First-principles data

bare, unpassivated (-111) surface of the monoclinic polymorph of HfO2, surface Hf atom (bonded to 6 O, and to N of the adsorbate; 1.4 Å below the adsorbate-free surface's top heavy atom; one of 2 alike) beside intact adsorbed N2H4, surface concentration Γ = 0.76 nm⁻² by r2SCAN ΔSCF on r2SCAN+rVV10 geometries (remark: its lab check passed, but had no case like this; less sure for a transition metal in a compound) → Hf 4f7/2 relative binding energy (substrate line set to zero) 0.09 eV, Hf 4f7/2 BE shift from the substrate line (initial-state part only) 0.01 eV, final-state term of ΔE_B(Hf 4f7/2) relative to the substrate peak 0.08 eV